First-principles data

## 2H-AlN, arsenic-for-aluminum substitution, uncharged defects at 1E20/cm3, mean over crystal directions
PBEsol (partly with r2SCAN force constants) + T-matrix and Boltzmann transport results
remark: the same calculation in r2SCAN missed its lab check
reduction in lattice thermal conductivity at 300 K: 66 %
additional thermal resistivity at 300 K: 6.2 m K/kW